Computed values

## Ruddlesden-Popper phase Sr$_4$Zr$_3$O$_{10}$, monodomain P21/c phase under (001) epitaxial strain of 0%, referred to ideal Ruddlesden-Popper axes a ≤ b, fixed-strain response at 0 K
DFT (LDA) results
remark: not checked against measurements; the Ruddlesden-Popper cell can't hold tilts that may lower it
mean static permittivity: 27.4
static permittivity normal to the film: 21.1
static permittivity along a: 30.5
static permittivity along b: 30.5
static permittivity along c: 21.1